First-principles data

gaseous GaHF2 by r2SCAN+rVV10 => ΔE for 2 monomers → dimer, per dimer -1.89 eV